RPBE//r2SCAN+rVV10 run on bare W(110), reaction MoCl4* → MoCl3* + Cl* (further dissociation; following MoCl5 → MoCl4* + Cl*; the grafted Mo is bonded to four W of the surface), 1.13 nm² cell (remark: not checked against measurements; a structure isn't fully relaxed) finished: reverse barrier = -0.01 eV
r2SCAN+rVV10 run on rebonded SB steps on clean Si(001)-(2×1), reaction SiH3CH3(g) → SiH2CH3* + H* (dissociative adsorption) at two neighbouring rebonded atoms at a step's foot (bare Si and bare Si), 4.73 nm² cell (remark: this method missed its lab check on barriers; a structure isn't fully relaxed; the steps were kept buckled, though a level form with spins is lower in some methods) finished: reverse barrier = 2.09 eV
r2SCAN+rVV10 run on amorphous HfO2 with a surface OH concentration of 6.7 per nm², reaction O-H* + MoO2Cl2 → O-MoO2Cl* + HCl (first ligand exchange), 1.19 nm² cell (remark: this method missed its lab check on barriers; one patch of a glass that a learned potential made; other bonds change too; the saddle may be that of another motion) finished: reverse barrier (from the adsorbed products) = 0.30 eV, overall barrier (largest rise from any state to a later one, desorption included) = 1.41 eV
r²SCAN run on regular O atom near the a-SiO2/a-InGaZnO4 interface, 5.6 Å into the amorphous SiO2 from interface 1, total charge +1, reaction: O-H → H on another O, sought towards the channel's middle (remark: one path at one site in one model; the products have a lower arrangement; not checked against measurements) finished: reverse barrier = 0.59 eV, reaction energy (final less initial state) = -0.24 eV
r2SCAN+rVV10 run on Si dangling bond back-bonded to three C atoms near the SiO2/4H-SiC(11-20) interface, 0.8 Å into the 4H-SiC from interface 1, total charge 0, reaction: Si• + H2 → Si-H + H (remark: one path at one site in one model; the end is hardly a minimum; the same calculation in HSE06 missed its lab check) finished: reverse barrier = 0.02 eV, reaction energy (final less initial state) = 0.64 eV
r2SCAN+rVV10 run on near-interface Si dangling bond (back bonds: 2 Si, 1 O) in HfO2 on Si(001), 0.4 Å into the Si from interface 1, the upper (001) face of Si against HfO2, total charge 0, reaction: Si• + HF → Si-F + H (remark: one path at one site in one model; the released atom ends up bonded, not free; an end point may not be fully relaxed; more than one step, with one saddle converged; not checked against measurements) finished: reverse barrier = 1.31 eV
RPBE//r2SCAN+rVV10 run on Co(0001) with 7.1 Cl per nm² on its terrace, etch step *CoCl + *Cl → CoCl2(g) (the Co is an adatom, and takes Cl from the terrace), 0.84 nm² cell (remark: not checked against measurements; the product is barely a minimum) finished: reverse barrier (from the adsorbed products) = 0.00 eV
HSE06-D3(BJ)//r2SCAN+rVV10 run on bare β-Si3N4(0001), reaction Hf(NMe2)4 → Hf(NMe2)3* + NMe2* (dissociative adsorption), 1.50 nm² cell (remark: r2SCAN+rVV10 missed its lab check on barriers; a higher saddle may lie on the way; other bonds change too; the saddle may be that of another motion) finished: reverse barrier = 0.57 eV